HSEsol+SOC gives the (10$\bar{1}$0) surface plane of 211 MAX phase Ta$_{2}$AlC (film thickness 8.0 Å) a work function of 4.33 eV.
MACE-MPA-0 (machine-learned potential) gives Sc$_{3}$RuCoAl$_{4}$ (#174) an elastic constant C44 of 72.42 GPa, a highest zone-centre vibration of the computed cell of 312.8 cm⁻¹, a Poisson's ratio (Hill average) of 0.267, a longitudinal speed of sound in a polycrystal of 6.492 km/s, a transverse speed of sound in a polycrystal of 3.658 km/s and an elastic Debye temperature of 473.7 K.